Computed values

- YGaN2 (space group P3m1), (11-20) surface, 3.5 Å film: TM ionisation energy 3.78 eV